r2SCAN run on RbLiBi2Mo4O16 (space group C2/c) finished: ΔE(VB1–VB2) = 0.00 eV
r2SCAN run on AlCu2Mg3La2 (space group Cm) finished: reflectance (λ = 450 nm) = 66 %, reflectance (λ = 550 nm) = 67 %, reflectance (λ = 633 nm) = 64 %, reflectance (λ = 650 nm) = 65 %
r2SCAN+U run on Pu3PaK4O12 (space group Im-3m) finished: NN Pu–O separation = 2.13 Å, NN Pa–O separation = 2.16 Å, NN K–O separation = 3.03 Å
r2SCAN run on Ga2ZrY2 (space group P4/mbm) finished: shear modulus of elasticity = 47.3 GPa, elastic modulus = 118 GPa, Poisson's coefficient ν = 0.25, crystal density = 5.74 g/cm^3, bulk modulus (K) = 77.8 GPa, universal anisotropy factor AU = 0.39
r2SCAN+rVV10 run on NpPtRbS3 (space group Cmcm) finished: heat of formation = -1.37 eV per atom
r2SCAN shifted to the HSE06 gap + spin-orbit coupling run on YBi15Ti12O48 (space group P1) finished: real part of the refractive index at 589 nm with the electric field 14° off the a axis = 2.47, refractive index at 589 nm at 23° to the c axis = 2.48, nb(589 nm) = 2.53
r2SCAN run on Nb2Hf4C3P3 (space group C2/c) finished: heat of formation = -1.14 eV per atom
r2SCAN run on CeIrAlH2 (space group P63/mmc) finished: bare intraband plasma frequency ħω_p = 2.94 eV, smallest principal value of unscreened ħω_p = 2.55 eV, lowest plasmon frequency = 15.26 eV, −ε′/ε″ (633 nm) = 0.04, solar absorptance at zero transmittance = 53 %, light transmittance τv of a 10 nm layer = 49 %